CuAl2-type Ta2Ni (I4/mcm) was studied in TPSS (remark: doubtful: it includes the strain energy of another functional's geometry), where its formation energy equals -0.23 eV/atom.
LiCr3Al8O17 (Cm) was studied in PBE+U, where its formation energy equals -3.06 eV/atom.